Calculated properties

According to r2SCAN with spin-orbit coupling, by independent particles and with the shift to HSE06's gap, at long wavelengths, monoclinic calcium tin telluride (CaSnTe2) (space group No. 15) (gap: HSE06, wavelength: 1064, thickness: 500) has a n(0) (IPA, with SOC) of 3.65 and a long-wavelength birefringence in the independent-particle approximation with spin-orbit coupling of 0.055.
According to r2SCAN with spin-orbit coupling, by independent particles and with the shift to HSE06's gap, at long wavelengths, trigonal zinc gallium selenide (ZnGa4Se5) (space group No. 164) (gap: HSE06, wavelength: 589, thickness: 500) has a n(0) (IPA, with SOC) of 2.59 and a long-wavelength birefringence in the independent-particle approximation with spin-orbit coupling of 0.071.